* SrCuSeF (P4/nmm), -1.5% biaxial strain in the (001) plane: r2SCAN onset of strong absorption (10 per μm) 3.110 eV, reflectance at 589 nm 20.24 %, refractive index at 589 nm 2.632, extinction coefficient at 589 nm 0.089, refractive index at 193 nm 2.626, extinction coefficient at 193 nm 0.979
* Ni2CoSn (F-43m): PBEsol+DMFT largest lasting moment of a d shell in the paramagnet 0.660 μB, largest instantaneous moment of a d shell 1.488 μB, mass enhancement of the quasiparticles 2.089
* NiAg2Sn3 (P3m1): MACE-MPA-0 (machine-learned potential) volume 21.7 Å³/atom
* Ni3AgSn2Sb (Cm): r2SCAN+rVV10 formation energy -0.08 eV/atom